The neutral Cd_Mg defect (next to 1 S and 3 Te) in CdMg3S3Te (P3m1, no. 156) (32-atom cell) was studied in r2SCAN, where its computed widest gap in the density of states around E_F equals 1.314 eV and its computed ε(lowest unoccupied) − ε(highest occupied) equals 1.314 eV.

A slab cut parallel to the (010) plane of Cu2Al3 (about 9 Å thick ({331} on the underlying cubic axes), with In for the outermost Al) was studied in r2SCAN, where its work function φ equals 4.05 eV.

NbMn (Cmmm, no. 65) was studied in PBEsol, where its unit-cell edge length a equals 3.105 Å, its b-axis lattice constant equals 4.444 Å, its c-axis lattice parameter equals 4.067 Å, its ρ equals 8.750 g/cm^3, its mean nearest-neighbour distance equals 2.558 Å and its shortest interatomic contact equals 2.558 Å.

Within SCAN, the S_Br defect in FeOCl-type TiNBr (12.5% S) (remark: doubtful: the moment doesn't fit the electron count, so bands are partly filled on this k-mesh) is found to have a total magnetization of the cell of 0.755 Bohr magnetons and a maximum local spin moment of 0.381 Bohr magnetons.